bare W(110) surface, reaction AlMe2(OiPr) → AlMe(OiPr)* + Me* (AlMe2(OiPr) = isopropoxodimethylaluminium), cell footprint 1.13 nm², gas pressure set to 10 Pa by transition-state theory on optB88-vdW//r²SCAN+rVV10 (remark: r2SCAN+rVV10 missed its lab check on sticking probabilities; an unconfirmed saddle; the product can fall back, so it assumes a further step that takes 1 s; with estimated vibrations) → log10(net TOF / s⁻¹) at 150 °C, without competing reactions 3.6, log10(net TOF / s⁻¹) at 250 °C, without competing reactions 3.0, log10(net TOF / s⁻¹) at 350 °C, without competing reactions 2.5, log10(net TOF / s⁻¹) at 450 °C, without competing reactions 2.2